Relaxed structures from a DFT study of N on As's site next to O on As's site in GaAs (F-43m)

They can include metastable forms, forms that only their symmetry keeps from distorting, and reference structures, such as a clean host or a free molecule. Many lattices were held, and may come from another functional. Learned potentials proposed many of the starting structures, and made any amorphous part.

A supercell with the defect (106 As, 108 Ga, 1 N and 1 O atoms, net moment 1 μB), relaxed in HSE06:
216
Lattice="0 0 -17.0037 17.0042 0 0 0 -17.0043 0" pbc="T T T"
Ga 2.831 -14.182 -16.992
Ga 14.196 -14.196 -16.999
Ga 0.02 -5.626 -16.988
Ga 14.182 -2.831 -16.992
Ga 5.626 -0.02 -16.988
As 1.399 -15.65 -15.659
As 4.254 -6.988 -15.7
As 6.988 -4.254 -15.7
As 1.428 -4.13 -15.682
As 4.129 -1.428 -15.682
As 15.65 -1.399 -15.659
As 7.068 -15.603 -15.596
As 12.749 -15.589 -15.591
As 4.248 -12.754 -15.586
As 9.91 -12.758 -15.595
As 15.589 -12.75 -15.591
As 1.42 -9.915 -15.588
As 7.077 -9.915 -15.598
As 12.758 -9.91 -15.595
As 9.915 -7.077 -15.598
As 15.603 -7.068 -15.596
As 12.754 -4.248 -15.586
As 9.915 -1.42 -15.588
Ga 2.833 -5.588 -14.256
Ga 5.588 -2.833 -14.257
Ga 2.818 -17 -14.187
Ga 14.207 -17.001 -14.212
Ga 5.661 -14.179 -14.173
Ga 11.33 -14.173 -14.17
Ga 17.001 -14.207 -14.212
Ga 2.834 -11.334 -14.17
Ga 8.495 -11.336 -14.172
Ga 14.173 -11.33 -14.17
Ga 0.008 -8.488 -14.176
Ga 11.336 -8.495 -14.172
Ga 5.659 -8.441 -14.234
Ga 8.441 -5.66 -14.234
Ga 14.178 -5.661 -14.173
Ga 11.334 -2.834 -14.17
Ga 17 -2.818 -14.187
Ga 8.487 -0.008 -14.176
As 4.237 -15.589 -12.759
As 9.907 -15.596 -12.755
As 15.589 -15.589 -12.755
As 1.413 -12.773 -12.774
As 7.078 -12.758 -12.756
As 12.752 -12.752 -12.754
As 4.254 -9.883 -12.788
As 9.918 -9.918 -12.757
As 15.595 -9.907 -12.755
As 7.072 -7.072 -12.769
As 12.758 -7.078 -12.756
As 1.436 -7.041 -12.804
As 9.883 -4.254 -12.788
As 4.237 -4.237 -12.772
As 15.589 -4.237 -12.759
As 1.407 -1.408 -12.754
As 7.041 -1.437 -12.804
As 12.773 -1.413 -12.774
Ga 5.659 -11.326 -11.35
Ga 2.833 -8.476 -11.359
Ga 0.015 -5.654 -11.353
Ga 11.326 -5.66 -11.351
Ga 8.476 -2.833 -11.359
Ga 5.654 -0.015 -11.353
Ga 2.829 -14.171 -11.332
Ga 8.492 -14.179 -11.331
Ga 14.171 -14.171 -11.335
Ga 0.006 -11.337 -11.341
Ga 11.336 -11.336 -11.335
Ga 8.497 -8.497 -11.347
Ga 14.179 -8.492 -11.331
Ga 5.656 -5.656 -11.347
Ga 2.825 -2.825 -11.34
Ga 14.171 -2.829 -11.332
Ga 0 0 -11.325
Ga 11.336 -0.006 -11.341
As 1.419 -15.588 -9.903
As 7.068 -15.608 -9.92
As 12.751 -15.592 -9.917
As 4.249 -12.755 -9.908
As 9.917 -12.758 -9.92
As 15.592 -12.751 -9.917
As 1.425 -9.903 -9.916
As 7.083 -9.921 -9.925
As 12.758 -9.917 -9.92
As 4.246 -7.074 -9.919
As 9.921 -7.083 -9.925
As 15.608 -7.069 -9.92
As 1.42 -4.246 -9.915
As 7.074 -4.246 -9.919
As 12.755 -4.249 -9.908
As 4.246 -1.42 -9.915
As 9.903 -1.425 -9.916
As 15.589 -1.419 -9.903
Ga 0.003 -14.167 -8.489
Ga 5.654 -14.205 -8.481
Ga 11.331 -14.177 -8.497
Ga 2.833 -11.337 -8.482
Ga 8.498 -11.345 -8.503
Ga 14.177 -11.331 -8.497
Ga 0.015 -8.473 -8.479
Ga 5.664 -8.506 -8.509
Ga 11.345 -8.498 -8.503
Ga 2.839 -5.656 -8.488
Ga 8.506 -5.665 -8.509
Ga 14.205 -5.654 -8.481
Ga 0.012 -2.83 -8.483
Ga 5.656 -2.839 -8.488
Ga 11.337 -2.833 -8.482
Ga 2.83 -0.012 -8.483
Ga 8.473 -0.015 -8.479
Ga 14.167 -0.003 -8.489
As 9.909 -15.602 -7.079
As 15.585 -15.585 -7.078
As 7.08 -12.774 -7.085
As 12.754 -12.754 -7.084
As 4.25 -9.908 -7.067
As 9.927 -9.928 -7.091
As 15.602 -9.909 -7.079
As 7.098 -7.098 -7.101
As 12.774 -7.08 -7.085
As 4.25 -4.25 -7.058
As 9.907 -4.251 -7.067
As 1.422 -1.422 -7.054
As 4.247 -15.639 -7.028
As 1.427 -12.775 -7.05
As 1.426 -7.041 -7.034
As 15.639 -4.247 -7.028
As 7.041 -1.426 -7.034
As 12.775 -1.427 -7.05
Ga 16.997 -16.997 -5.651
Ga 8.487 -14.195 -5.654
Ga 14.168 -14.168 -5.661
Ga 5.663 -11.357 -5.67
Ga 0.01 -11.328 -5.656
Ga 11.34 -11.341 -5.66
Ga 8.513 -8.513 -5.674
Ga 14.195 -8.487 -5.654
Ga 5.69 -5.69 -5.679
Ga 11.357 -5.663 -5.67
Ga 11.328 -0.01 -5.656
Ga 2.83 -14.223 -5.614
Ga 2.84 -8.478 -5.639
Ga 2.837 -2.837 -5.618
Ga 8.477 -2.84 -5.639
Ga 14.223 -2.831 -5.614
Ga 0.078 -5.602 -5.535
Ga 5.602 -0.078 -5.535
As 7.098 -9.948 -4.266
As 9.948 -7.098 -4.266
As 1.411 -15.658 -4.176
As 7.058 -15.617 -4.223
As 12.748 -15.591 -4.249
As 4.241 -12.767 -4.239
As 9.917 -12.772 -4.247
As 15.591 -12.748 -4.249
As 1.429 -9.904 -4.235
As 12.771 -9.917 -4.247
As 4.285 -7.067 -4.225
As 15.616 -7.058 -4.223
As 7.067 -4.286 -4.225
As 12.767 -4.241 -4.239
As 9.904 -1.429 -4.235
As 15.657 -1.411 -4.176
As 1.527 -4.158 -4.036
As 4.158 -1.528 -4.036
Ga 5.69 -8.532 -2.856
Ga 8.532 -5.69 -2.856
Ga 14.175 -16.998 -2.835
Ga 5.603 -14.231 -2.819
Ga 11.323 -14.195 -2.823
Ga 16.998 -14.175 -2.835
Ga 8.493 -11.364 -2.828
Ga 2.834 -11.339 -2.822
Ga 14.194 -11.323 -2.823
Ga 11.364 -8.493 -2.828
Ga 0.074 -8.431 -2.814
Ga 14.231 -5.603 -2.819
Ga 11.339 -2.834 -2.822
Ga 8.431 -0.074 -2.814
Ga 3.122 -5.535 -2.684
Ga 5.535 -3.122 -2.684
Ga 0.2 -2.574 -2.6
Ga 2.574 -0.2 -2.6
O 4.621 -4.621 -1.721
As 7.106 -7.106 -1.462
As 4.156 -15.671 -1.407
As 9.879 -15.628 -1.42
As 15.621 -15.621 -1.422
As 1.417 -12.759 -1.414
As 7.051 -12.791 -1.421
As 12.772 -12.772 -1.418
As 4.254 -9.916 -1.418
As 9.926 -9.926 -1.425
As 15.628 -9.879 -1.42
As 12.79 -7.051 -1.421
As 1.523 -6.978 -1.399
As 9.916 -4.254 -1.418
As 15.671 -4.156 -1.407
As 6.978 -1.523 -1.399
As 12.759 -1.417 -1.414
N 1.3 -1.3 -1.431
Ga 5.592 -5.592 -0.279
Ga 2.538 -2.538 -0.334
Ga 0.148 -0.148 -0.215
Ga 8.488 -14.186 -0.002
Ga 0.008 -11.331 -0.005
Ga 5.662 -11.344 -0.005
Ga 11.346 -11.347 -0.003
Ga 2.834 -8.494 0
Ga 8.507 -8.507 -0.001
Ga 14.186 -8.489 -0.002
Ga 11.344 -5.662 -0.006
Ga 8.494 -2.834 0.001
Ga 11.331 -0.008 -0.005
